Simulation summary

crystal & symmetry & system & theory & result & experimental value \\
\hline
ordered ZnSi$_{0.25}$Ge$_{0.75}$N$_2$ & P1 & +2.4% [010] uniaxial strain, lateral dimensions fixed & r²SCAN+D3(BJ) & calculated energy band gap 2.35 eV & - \\
NiMnPtPdCo$_2$Fe$_2$ & R3m & - & DFT (r2SCAN) & volume 12.9 Å^3/atom & - \\
Al2Cu & P-3m1 & - & DFT (r2SCAN) & average DOS within approximately ±0.2 eV of the Fermi level 0.213 states/eV per atom; mean Fermi velocity ⟨v$_F$⟩ 10.92 10⁵ m/s & - \\
ordered Mg$_{0.25}$Cd$_{0.75}$S$_{0.5}$Se$_{0.5}$ & P3m1 & - & PBE+D3(BJ) & harmonic mean of the directional hole effective masses 0.316 mₑ & - \\
InVC2 & R3m & +4.5% biaxial strain in the (11-20) plane & DFT (PBE) & E$_{strain}$ 38.60 meV atom⁻¹; mean in-plane normal stress in the tension-positive convention 9.392 GPa & - \\
Al$_3$TiO$_6$ & R3 & (0001) biaxial strain, ε = +2.25% & rev-vdW-DF2 & average DOS within approximately ±0.2 eV of the Fermi level 0.498 states/eV per atom; electron spin polarization in an energy window around E$_F$ 100 %; largest local spin magnetic moment μ$_{spin}$ 0.869 Bohr magnetons; E$_{strain}$ 13.53 meV atom⁻¹; mean in-plane normal stress in the tension-positive convention 10.48 GPa & - \\
Pt6SiGe2 & P-6 & - & DFT (PBEsol) & average DOS within approximately ±0.2 eV of the Fermi level 0.215 states/eV per atom & - \\
Mn$_3$Nd$_2$Sr$_2$O$_{10}$ & I4/mmm & - & PBE+U & volume 12.5 Å^3/atom & - \\
ordered Ba$_{0.5}$Sr$_{0.5}$TiO$_3$ & Amm2 & uniaxially strained by -1.5% along [001] & DFT-LDA & electron band mass 0.59 mₑ & - \\
ZnPbCl6 & R-3 & - & DFT (PBE) & electron band mass 0.57 mₑ & - \\
HfNbNO3 & P21 & - & GLLB-SC & calculated lowest direct bandgap 4.477 eV & - \\
In2GaAlP4 & P-4m2 & -0.5% biaxial strain in the (001) plane & DFT (r2SCAN) & lattice constant a 3.987 Å; lattice parameter c 11.46 Å; D$_{calc}$ 4.103 g cm⁻³; average distance from each atom to its closest neighbor 2.420 Å; minimum first-shell coordination distance d$_{min}$ of P 2.382 Å; maximum distance from P to its first-shell neighbors 2.532 Å & - \\
HfCdO$_3$ & R32 & - & DFT (PBE) & harmonic mean of the directional hole effective masses 1.562 mₑ & - \\
ordered Sc$_{0.5}$Ga$_{0.5}$N & P4/mmm & fixed ScInN$_2$ cell & PET-OMAD-S (machine-learned potential) & bulk elastic modulus 108 GPa & - \\
Fe$_6$TeSe$_5$ & R32 & - & DFT (PBE) & formation energy from the elements -0.15 eV/atom & - \\
Ni & Fm$\bar{3}$m & - & WC & average DOS within approximately ±0.2 eV of the Fermi level 1.639 states/eV per atom; mean Fermi velocity ⟨v$_F$⟩ 2.914 10⁵ m/s; electron spin polarization in an energy window around E$_F$ -79.25 %; largest local spin magnetic moment μ$_{spin}$ 0.603 Bohr magnetons & ordered moment = 0.6 μB (fcc, for Ni, 0 K, neutron diffraction) \\
InCuOS & Pmm2 & - & DFT (PBE) & formation energy from the elements -0.65 eV/atom & - \\
Ni$_4$Pt$_3$Ge$_3$Si & P3m1 & (0001) biaxial strain, ε = -0.8% & r²SCAN+rVV10 & average DOS within approximately ±0.4 eV of the Fermi level 0.410 states/eV per atom & - \\
TiWO$_4$ & Cmmm & -3% [100] uniaxial strain, lateral dimensions fixed & DFT (PBE) & average DOS within approximately ±0.2 eV of the Fermi level 0.592 states/eV per atom; E$_{strain}$ 19.10 meV atom⁻¹; σ$_{uniaxial}$ (tensile > 0) -18.43 GPa & - \\
Te$_2$Se$_7$ & P1 & P = 1 GPa & HSE06@PBE & calculated energy band gap 0.56 eV & - \\
Ni$_2$FeCr & P4mm & - & DFT (PBEsol) & volume 10.7 Å^3/atom & - \\
InHfBaSi$_2$ & Cmmm & - & DFT (PBE) & volume 24.5 Å^3/atom & - \\
ordered PtNiGe$_{0.5}$Si$_{1.5}$ & Pm & (010) biaxial strain, ε = -1% & DFT (PBE) & lattice constant a 5.362 Å; lattice parameter b 3.573 Å; lattice parameter c 5.881 Å; D$_{calc}$ 9.793 g cm⁻³; average distance from each atom to its closest neighbor 2.350 Å; minimum first-shell coordination distance d$_{min}$ of Si 2.272 Å & - \\
Sc$_2$CN & P4/mmm & - & DFT-LDA & volume 11.5 Å^3/atom & - \\